Computed values

## Ta_W in free-standing monolayer 2H-WS₂ under 2% biaxial tensile strain
dielectric-dependent range-separated hybrid r²SCAN results
remark: such values missed their lab check
(0/-) acceptor level above the valence band: 0.91 eV
(0/-) acceptor level below the conduction band: 1.51 eV
defect level ε(0/-1) with respect to the vacuum level: -5.41 eV

## the aqueous cleavage of the Sc-N bond of Sc(OH)F(H2O)-NHSc(OH)2(H2O) (a cluster model of ScN) by acid hydrolysis with H3O⁺, 3 further explicit waters, etchant at 1 mol/L, hydrolysis
LC-ωPBE-D3(BJ)/SMD//B3LYP-D4 results
remark: this method missed its lab check; the metal has fewer neighbors than in many solids, so may react far more easily than its film; the metal may hold too few waters; ωB97M-V's barriers on metals are below measured ones; forms with a further bridge, which can be much lower, were left out
Gibbs free energy barrier at 25 °C (largest rise from the reactants or any preceding minimum): 55.1 kJ/mol
common logarithm of the transition-state theory (TST) rate per bond per second in 1 molar etchant at 25 °C: 3.1

## otherwise bare GaN(101̄0), reaction N2H4(g) + H* → N2H3* + H2(g) (exchange with a surface group; the molecule's H atom bonds to the surface group's H atom, and the rest of the molecule stays on the surface) at a surface Ga atom, 1.32 nm² simulation cell
RPBE//r²SCAN+rVV10 results
remark: not checked against measurements
overall reaction energy, from separated reactants to separated products: 0.03 eV
best-site reaction energy including product desorption, from separated reactants to separated products (best of the sites found): -0.59 eV
energy of the adsorbed products relative to the separated reactants, before desorption: 0.06 eV
energy cost of desorbing the gaseous product from the surface: -0.03 eV

## interstitial H near the interface of pseudomorphic Al0.25Ga0.75As on GaAs(001), 5.7 Å into the GaAs from interface 1, bonded to 1 As + 1 Ga at charge +1, bonded to 1 Ga at charge -1, Fermi level at the VBM of GaAs, against H2 molecules
r²SCAN results
remark: one site in one model; its depth differs with its charge; not checked against measurements
E^f (q = -1): 2.17 eV

## zinc-blende GaSb, point defect Ta(Ga), charge q = 0, 2S = 2
r²SCAN + T-matrix and Boltzmann transport results
remark: this method missed its lab check; leaves out scattering by the defect's spin or reorientation
lattice thermal conductivity (LTC) with 1 × 10^17 defects/cm^3 at T = 300 K: 36.2 W/(m K)
k_L (300 K, defect conc. 1e18 cm⁻³): 35.6 W/(m K)
phonon thermal conductivity at 300 K and a defect density of 1 × 10¹⁹ cm⁻³: 31.3 W/(m K)
lattice contribution to the thermal conductivity at 300 K with 1 × 10²⁰ defects per cm³: 18.8 W/(m K)
κ_L at 300 K with 1 × 10²¹ defects/cm³: 7.39 W/(m K)

## O₃ on a fluorinated bixbyite In₂O₃(111) slab with 10.1 surface F per nm², molecular adsorption, coverage 0.56 nm⁻²
r²SCAN+rVV10 results
remark: one of several forms of this termination
shortest O-In bond length between adsorbate and surface: 2.39 angstrom
largest O-O bond length change upon adsorption: 0.043 angstrom

## clean h-La₂O₃(0001) surface, ordered monolayer of the phosphonic acid C12H27O3P (R-PO(OH)2 → RPO3H* + H*, R = dodecyl, H* on a surface anion)
rev-vdW-DF2 results
remark: this kind of calculation missed its lab check; at one density or more, protons moved, so the layer isn't quite the equation's product; at one density or more, includes a rearrangement of the surface
molecular areal density of lowest energy per molecule (candidates 2.99, 3.74 and 4.99): 2.99 molecules/nm²

## amorphous oxide of Ga and Zn in the atomic ratio 5:1, Ga atom (bonded to 6 O; to 5 O without the defect; 3.97 Å from the defect) at interstitial H (charge -1; as a hydroxyl; nearest metals Ga at 2.4 Å, Ga at 2.5 Å, Ga at 2.5 Å, Ga at 2.6 Å and Zn at 2.6 Å)
r²SCAN results
remark: not checked against measurements; a learned potential made the glass; metals trap two of the electrons; includes a lasting rearrangement of the glass; without the cell's charged background, about 0.2 eV higher per unit of positive charge; with the core hole its sign may differ
initial-state Ga 1s core-level shift (CLS) from the mean Ga binding energy in the defect-free film: -0.07 eV
defect-induced initial-state shift in the Ga 1s binding energy of the same atom: -0.19 eV

## 3C-SiC (space group F-43m), B on C's site next to interstitial H, 3C polytype, charge +1, spin 1/2, about C2v symmetry, nucleus: H with 1 B at 1.18 Å and 2 Si at 1.72 Å, part of the defect, 1.18 Å from the atom with the most spin
DD-PBE0 on HSE06 geometries results
remark: probably depends on the cell's size
isotropic hyperfine constant a of the ¹H nucleus: -8.89 MHz
¹H anisotropic hyperfine constant b (A∥ = a + 2b): -4.08 MHz
net spin within the atom's Voronoi cell: 0.010 electrons

## Ir(111) with a quarter monolayer of O adsorbed at fcc hollows in a (2×2) pattern, O atom (bonded to H and Si, and to Ir of the surface; donating an H bond to O) of intact adsorbed SiMe3(OH), adsorption density 0.98 nm⁻²
RPBE ΔSCF on r²SCAN+rVV10 geometries results
remark: not checked against measurements
core-level O 1s binding-energy shift (relative to O bonded to H and Si in gaseous SiMe3(OH), after adding the adsorbate-free surface's work function): -0.43 eV

## c-Si, (Bi(Si) + Vac(Si)) complex, charge +1, spin 1, about Cs symmetry, nucleus: Si with 4 Si at 2.36 to 2.37 Å, 3.83 Å from the atom with the most spin, mean of 2 alike
PBEsol on HSE06 geometries results
remark: the ground state is unsure; not a gapped ground state in this method; the isotropic part lacks core polarization
Si-29 contact hyperfine constant: -8.14 MHz
²⁹Si anisotropic HFCC A_aniso (A∥ = A_iso + 2A_aniso): -1.60 MHz

## clean Ti(0001), reaction ZnEt2 → ZnEt* + Et* (dissociative adsorption), 1.19 nm² simulation cell
transition-state theory on r²SCAN+rVV10 results
remark: this method missed its lab check on barriers; may bind too weakly, as it quenches the slab's magnetism in r2SCAN+rVV10; r2SCAN+rVV10's magnetism here may be an artefact
log k (base 10, s⁻¹) referenced to the adsorbed state, T = 100 °C: 7.2
log k (base 10, s⁻¹) referenced to the adsorbed state, T = 200 °C: 8.7
log k (base 10, s⁻¹) referenced to the adsorbed state, T = 300 °C: 9.6
log k (base 10, s⁻¹) referenced to the adsorbed state, T = 400 °C: 10.3

## Co(iPr-dad)2 adsorbed on Co/Si-terminated CoSi(100) precovered with 2.6 CH3 per nm², 1.56 nm² cell, iPr-dad: 1,4-diisopropyl-1,4-diazabutadiene
r²SCAN+rVV10//rev-vdW-DF2 results
remark: the same calculation in rev-vdW-DF2 missed its lab check on clean surfaces; the energy of spin polarization is rev-vdW-DF2's; the program warned about an electronic state; the slab's lower magnetic state isn't used
binding energy to the surface (negative if bound): -1.59 eV
adsorption energy relative to that on the clean surface (positive = destabilized): 0.53 eV

## h-BN, (C(B) + Vac(B)) complex, at the measured lattice, charge 0, spin 1, about Cs symmetry, nucleus: N with 2 B at 1.39 to 1.41 Å, 2.73 Å from the atom with the most spin
HSE results
remark: not fully relaxed
¹⁴N Fermi contact hyperfine constant: 51.0 MHz
¹⁴N anisotropic hyperfine constant b (A∥ = a + 2b): 18.4 MHz
¹⁴N nuclear quadrupole coupling constant: 3.48 MHz
η_Q: 0.19
net spin within the atom's Voronoi cell: 0.749 electrons
site-projected net spin of s character (PAW sphere): 0.045 electrons

## H adatom on Ni-terminated δ-Ni₂Si(100) (b < a < c setting) with 1.9 Cl nm⁻² preadsorbed, periodic surface cell of 1.05 square nanometres
rev-vdW-DF2 results
minimum adsorbate–surface H–Ni distance: 1.61 angstrom

## regular Al-O bond near the interface of Al₂O₃-covered GaAs(001) (As-terminated), 2.7 Å into the amorphous Al2O3 from interface 1, the upper As-terminated (001) face of GaAs against Al2O3, total charge 0, reaction: Al-O + H2 → Al-H + H-O
r²SCAN results
remark: one path at one site in one model; the bonds that change differ from those named; not checked against measurements
forward barrier height: 1.07 eV
reverse activation energy: 0.80 eV
ΔE_rxn: 0.27 eV

## amorphous In-Ga-Zn oxide (In:Ga:Zn = 3:2:1), O atom (bonded to 2 In and 2 Ga; to 2 In and 1 Ga without the defect; 3.13 Å from the defect) at an O vacancy holding one H (charge -1; as H on metal; the missing O was bonded to 2 In, 1 Ga and 1 Zn; nearest metals Zn at 1.8 Å, Ga at 2.0 Å, In at 2.2 Å, In at 2.6 Å and In at 3.3 Å)
r²SCAN results
remark: not checked against measurements; a learned potential made the glass; it may ionize in a larger cell; metals trap two of the electrons, and in HSE06 such forms are almost never as stable as charge +1; includes a lasting rearrangement of the glass; without the cell's charged background, about 0.2 eV higher per unit of positive charge; with the core hole its sign may differ
initial-state O 1s core-level shift (CLS) from the mean O binding energy in the defect-free film: 0.16 eV
defect-induced initial-state shift in the O 1s binding energy of the same atom: 0.24 eV

## HCl attack on a GeH(SiH₃)₂-OH cluster representing SiGe with Ge–O bond rupture in aqueous medium, reactants plus 3 explicit H2O, preformed etchant complex conc. 1 M, associative mechanism
LC-ωPBE-D3(BJ)/SMD//B3LYP-D4 results
remark: this method missed its lab check; no saddle was found, so a constrained structure stands in for it
ΔG‡(TS2) with respect to the separated reactants for Ge–O bond scission at 25 °C: -9.7 kJ/mol

## the reaction Al(CH3)3* + WO2Cl2* → Al(CH3)3Cl* + WO2Cl* on W(110)
harmonic transition-state theory on rev-vdW-DF2 results
remark: this method missed its lab check on barriers; a pose with a barely broken bond is lower; close to its periodic image, so may depend on the cell's size; only an estimate, as no saddle converged; further bonds break past the saddle
log10 of the forward rate constant in site⁻¹ s⁻¹ at 200 °C and unit coverages: -4.7
log10 of the forward rate constant in site⁻¹ s⁻¹ at 300 °C and unit coverages: -1.5
log10 of the forward rate constant in site⁻¹ s⁻¹ at 400 °C and unit coverages: 0.7

## HfZrO₄ (space group #7), (La(Hf) + W(Hf)) complex, polar orthorhombic phase, Hf and Zr in alternate (001) planes, charge -1, spin 1, about C1 symmetry, nucleus: La with 8 O at 2.23 to 2.92 Å, part of the defect, 3.68 Å from the atom with the most spin
DD-PBE0 on HSE06 geometries results
net spin within the atom's Voronoi cell: 0.004 electrons

## the gas-phase abstraction Ga(CH3)3 + NH2 → Ga(CH2)(CH3)2 + NH3
transition-state theory with Eckart tunneling on PBE0-D3(BJ)//ωB97X-D3(BJ) results
log10(k_∞/cm³ molecule⁻¹ s⁻¹) at 100 °C: -14.2
log10(k_∞/cm³ molecule⁻¹ s⁻¹) at 200 °C: -14.0
log10(k_∞/cm³ molecule⁻¹ s⁻¹) at 300 °C: -13.8
log10(k_∞/cm³ molecule⁻¹ s⁻¹) at 400 °C: -13.6

## amorphous HfO2 with 6.7 OH per nm², band of the Hf-Cl stretch of Cl bonded to Hf (the lower in wavenumber of 2 such; one mode per cell) at the reacting site after the step O-HfCl3* + H2O → O-HfCl2(OH)* + HCl (earlier: HfCl4 binds at O-H and loses Cl as HCl), 1.2 nm² cell
rev-vdW-DF2 results
remark: one small patch, and a learned potential made the glass; the product may have lower forms
mean length of the bonds involved in the stretch: 2.435 angstrom

## amorphous indium gallium zinc oxide with an atomic ratio of In:Ga:Zn = 1:3:2, O atom (bonded to 3 Ga; 2.74 Å from the defect) at interstitial H (charge -1; as a hydroxyl; nearest metals Ga at 2.4 Å, Ga at 2.7 Å, Ga at 2.7 Å, Zn at 2.7 Å and Zn at 2.7 Å)
r²SCAN results
remark: not checked against measurements; a learned potential made the glass; metals trap two of the electrons, and in HSE06 such forms are almost never as stable as charge +1; includes a lasting rearrangement of the glass; without the cell's charged background, about 0.2 eV higher per unit of positive charge; with the core hole its sign may differ
initial-state O 1s core-level shift (CLS) from the mean O binding energy in the defect-free film: 0.12 eV
defect-induced initial-state shift in the O 1s binding energy of the same atom: -0.45 eV

## interstitial H in amorphous In-Ga-Sn-O with an In:Ga:Sn atomic ratio of 4:1:1, average of all samples
HSE06 (relaxed in HSE06) results
remark: a learned potential made the glass; not checked against measurements; the RPA puts such levels lower in energy
depth of the (+1/-1) level below the conduction band edge with each charge state at its most stable site and only the hydride counted at -1: -1.29 eV